DFT results

Task: estimate the PET-OMAD-S (machine-learned potential) result for ordered In0.8Ga0.2P0.4As0.6 [Cm].
Answer: volume per atom 25.9 Å3/atom

Task: estimate the Stillinger-Weber (force field) result for ordered HgS0.25Te0.75 [P3m1].
Answer: B_0 47 GPa

Task: estimate the DFT-r2SCAN result for NbTi3C2N2 [R-3m].
Answer: formation energy from the elements -1.44 eV/atom

Q: What does mTASK give for Mn2C [I4/mcm]?
A: The total magnetic moment per atom is 1.97 Bohr magnetons per atom.